Simulation summary

Task: estimate the r2SCAN+D4 result for Bi$_{8}$Se$_{3}$ in No. 166.
Answer: net moment 0.00 μB per atom

Q: What does r2SCAN+U+rVV10 give for Sc$_{2}$TiO$_{5}$ in No. 36?
A: The net moment is 0.00 μB per atom.

Task: estimate the r²SCAN result for Zr$_{4}$AlGe in No. 97.
Answer: net moment 0.00 μB per atom

Q: What does r2SCANh give for SrO$_{3}$ in No. 41?
A: The net moment is 0.00 μB per atom.

Q: What does GGA-PBEsol give for Y$_{2}$CH in No. 166?
A: The net moment is 0.00 μB per atom.

Q: What does r²SCAN give for Cu$_{2}$ScTe$_{3}$ in No. 12?
A: The net moment is 0.00 μB per atom.

Task: estimate the r2SCAN+rVV10 result for CdIn$_{2}$GeP$_{4}$ in No. 121.
Answer: net moment 0.00 μB per atom

Task: estimate the r²SCAN result for Cu$_{2}$CdGeSe$_{2}$S$_{2}$ in No. 5.
Answer: net moment 0.00 μB per atom